Calculated properties

## Te₂SeO₉ [P3̄c1]
r2SCAN+rVV10 results
E_f: -0.76 eV per atom

## Ca2SnS4 [Fdd2]
r2SCAN+rVV10 results
ρ_calc: 3.34 g/cm³
energy above the convex hull of competing phases: 256 meV/atom
atomization energy per atom: 4.27 eV per atom
measured: Ca2SnS4 (orthorhombic, Pnma): density = 2.9256 g/cm³ (calculated from X-ray cell)

## Fe₅In₃O₁₂ [P3̄1m]
r2SCAN+U results
ρ_calc: 5.87 g/cm³
energy above the convex hull of competing phases: 35 meV/atom

## Cs₇Co₇O₁₆ [P4̄3m]
r2SCAN+U results
average volume per atom: 20.2 Å3/atom

## Rb₄Fe₃GaO₈ [Cc]
r2SCAN+U results
shear modulus μ: 28 GPa
elastic modulus (E): 71 GPa

## MnGeSbO₆ [Pmn2₁]
r2SCAN+U results
bulk elastic modulus: 171 GPa

## Ca₂Nb₂O₆F [Fd3̄m]
DFT-PBEsol results
calculated E_gap: 0.00 eV

## iridium oxide [P4₂/mnm]
DFT-r2SCAN results
ρ_calc: 11.70 g/cm³
energy above the convex hull of competing phases: -246 meV/atom
atomization energy per atom: 5.22 eV per atom
N(E_F): 0.47 per eV per atom
measured: density = 11.7 g/cm³ (tetragonal, 298 K), cohesive energy = 4.6736 eV per atom (tetragonal, 0 K)

## MgZnTe2 [P-4m2]
DFT-HSE06 results
total magnetic moment per atom: 0.00 μ_B/atom

## VMnC [P2₁2₁2], (120) slab
DFT-r2SCAN results
surface formation energy: 2.51 J m⁻²

## Ge6AsTe6Br3 [R3m], (01-12) surface
r2SCAN+rVV10 results
surface formation energy: 0.26 J m⁻²

## CoPdTiO₆ [P312]
r2SCAN+U results
average volume per atom: 9.8 Å3/atom

## Ru2Cu3 [C2/m]
DFT-r2SCAN results
average volume per atom: 12.3 Å3/atom

## VMo [Pm3̄m], (211) slab
DFT-PBEsol results
E_vac − E_F: 4.09 eV

## ordered InAs₀.₂P₀.₈ [P4̄m2]
r2SCAN+rVV10 results
ρ_calc: 4.94 g/cm³
energy above the convex hull of competing phases: 2 meV/atom
atomization energy per atom: 3.40 eV per atom

## Sc₅MgSi [P1̄]
DFT-r2SCAN results
ρ_calc: 2.90 g/cm³
energy above the convex hull of competing phases: 75 meV/atom
atomization energy per atom: 4.03 eV per atom
N(E_F): 0.80 per eV per atom